First-principles data

ordered ZrSe₀.₅S₁.₅ (Pmn2₁, orthorhombic) / r2SCAN+rVV10 (remark: without LO-TO splitting) / highest Γ-point phonon frequency 339 cm-1
Na₂PdH₄ (I4/mmm, tetragonal) / r2SCAN (remark: without LO-TO splitting) / highest Γ-point phonon frequency 1912 cm-1
K₂AgVSe₄ (Fddd, orthorhombic) / r2SCAN+rVV10 (remark: has imaginary modes; without LO-TO splitting) / highest Γ-point phonon frequency 373 cm-1
Ag₂CuF₄ (Cmmm, orthorhombic) / r2SCAN (remark: has imaginary modes; without LO-TO splitting) / highest Γ-point phonon frequency 477 cm-1
Al₈SiO₁₄ (Pmc2₁, orthorhombic) / r2SCAN (remark: without LO-TO splitting) / highest Γ-point phonon frequency 1084 cm-1
MoO₃ (molybdenum(VI) oxide) (Pc, monoclinic) / r2SCAN+rVV10 (remark: without LO-TO splitting) / highest Γ-point phonon frequency 1022 cm-1; vs experiment: MoO3 (Pnma): highest zone-centre phonon 1004 cm⁻¹ (298 K, b_u Mo-O1 stretch, infrared spectroscopy)
ordered Rb₁.₅Na₀.₅RuO₄ (P3̄m1, trigonal) / r2SCAN (remark: without LO-TO splitting) / highest Γ-point phonon frequency 865 cm-1
Ba(BrO3)2·H2O (C2/c) / r2SCAN (remark: without LO-TO splitting) / highest Γ-point phonon frequency 3654 cm-1